Calculated properties

zirconium cobalt germanide Zr3CoGe2 [Pnma], (001) facet, d_slab = 15.6 Å / HSE06 / work function φ 4.1 eV
WPt2 [Immm], Zr substituting for W, 1 in 9 / r²SCAN+SOC (remark: doubtful: it includes the strain energy of another functional's geometry) / substitution energy E_sub -2.2 eV
NiHgF6 [R-3], neutral Hg vacancy, 32-atom cell / r2SCAN / cell spin magnetic moment 2 μB / maximum local spin moment 0.204 μB
potassium sodium yttrium bromide KNa2YBr6 [R3] / r2SCAN / atomic volume 33 Å3/atom
Co2P2O7 [C2/m], (110) surface, 15.0 Å film / LDA+U (remark: doubtful: it includes the strain energy of another functional's geometry) / surface energy σ 0.8 J m-2
half-Heusler ZnLiAs [F-43m], (110) facet, d_slab = 8.3 Å / r2SCAN / theoretical min. direct gap 1.373 eV; vs observed: bulk ZnLiAs (F-43m): band gap = 1.51 eV
Ti-Pt compound TiPt [P4/mmm] / PBEsol / average DOS within approximately ±0.4 eV of the Fermi level 0.965 states/eV per atom
Zr12Ir2Te3Se [P-6] / PET-OMat-S (machine-learned potential) / polycrystalline transverse sound velocity 2.228 km/s / Debye temperature from elastic constants 267.4 K
zinc bismuth manganese oxide ZnBi2MnO6 [R3] / r2SCAN / maximum local spin moment 2.621 μB
yttrium tungsten boride YWB4 [Pbam] / PBEsol / atomic volume 10 Å3/atom
Ti-Pd-Zn compound TiPd3Zn2 [P4/mmm] / HSE06 / theoretical electronic band gap 0.0 eV
yttrium copper oxide YCu3O4 [Pm-3n], P substituting for O, sublattice concentration 1/16 / HISS / average DOS within approximately ±0.4 eV of the Fermi level 0.275 states/eV per atom
W2STe3 [Pm], Sb substituting for W (site 2 of 4), 25% Sb / optB88-vdW / average DOS within approximately ±0.4 eV of the Fermi level 0.461 states/eV per atom
Ir3Ni [Pmmm] / LDA / average DOS within approximately ±0.4 eV of the Fermi level 1.175 states/eV per atom
Y3AuZn2 [P-3m1], (10-10) surface, 13.0 Å film / HSE12 / average DOS within approximately ±0.2 eV of the Fermi level 0.645 states/eV per atom
GaInZnSe3Te [P1], neutral Ga-on-Te antisite, 35-atom simulation cell / r²SCAN+D4 / cell spin magnetic moment 1 μB / maximum local spin moment 0.155 μB